Simulation summary

[MS0] Fe7CoN2 (space group I4/mmm) (remark: doubtful: it includes the strain energy of another functional's geometry): formation energy = -0.02 eV per atom
[r²SCAN] Na2SrGeCl6 (space group R3), with the lattice vectors of Ag2SrGeCl6 (remark: without LO-TO splitting): highest zone-center phonon frequency = 235 cm⁻¹